amorphous In-Ga oxide (In:Ga = 1:1), O atom (bonded to 1 In and 3 Ga; 3.16 Å from the defect) at an O vacancy (charge 0; the missing O was bonded to 3 In and 1 Ga; nearest metals Ga at 1.6 Å, In at 2.1 Å, In at 2.3 Å, In at 2.6 Å and In at 3.2 Å) by DFT-r2SCAN (remark: not checked against measurements; a learned potential made the glass; with the core hole its sign may differ) -> initial-state chemical shift of the O 1s binding energy from its mean in the defect-free film 0.34 eV, initial-state ΔBE(O 1s) vs. the same atom without the defect -0.09 eV
amorphous In-Zn mixed oxide with a molar In-to-Zn ratio of 5:1, O atom (bonded to 3 In and 1 Zn; 2.59 Å from the defect) at an O vacancy holding two H (charge 0; as two H on metals; the missing O was bonded to 2 In and 1 Zn; nearest metals Zn at 2.0 Å, In at 2.2 Å, In at 2.5 Å, Zn at 2.7 Å and In at 3.5 Å) by DFT-r2SCAN (remark: not checked against measurements; a learned potential made the glass; includes a lasting rearrangement of the glass; with the core hole its sign may differ) -> initial-state chemical shift of the O 1s binding energy from its mean in the defect-free film 0.33 eV, initial-state ΔBE(O 1s) vs. the same atom without the defect 0.09 eV
amorphous In-Ga mixed oxide with a molar In-to-Ga ratio of 2:1, O atom (bonded to 2 In and 1 Ga; to 2 In and 2 Ga without the defect; 3.24 Å from the defect) at an O vacancy (charge 0; the missing O was bonded to 1 In and 2 Ga; nearest metals In at 1.8 Å, Ga at 1.8 Å, Ga at 2.7 Å, Ga at 3.0 Å and In at 3.6 Å) by DFT-r2SCAN (remark: not checked against measurements; a learned potential made the glass; the structure isn't a minimum in HSE06; it may ionize in a larger cell; with the core hole its sign may differ) -> initial-state chemical shift of the O 1s binding energy from its mean in the defect-free film 0.08 eV, initial-state ΔBE(O 1s) vs. the same atom without the defect -0.39 eV
amorphous In-Ga mixed oxide with a molar In-to-Ga ratio of 3:1, O atom (bonded to 3 In; 3.32 Å from the defect) at interstitial H (charge +1; as a hydroxyl; nearest metals In at 2.6 Å, In at 2.6 Å, In at 2.6 Å, In at 2.8 Å and In at 3.2 Å) by DFT-r2SCAN (remark: not checked against measurements; a learned potential made the glass; includes a lasting rearrangement of the glass; without the cell's charged background, about 0.2 eV higher per unit of positive charge; with the core hole its sign may differ) -> initial-state chemical shift of the O 1s binding energy from its mean in the defect-free film 0.12 eV, initial-state ΔBE(O 1s) vs. the same atom without the defect 0.10 eV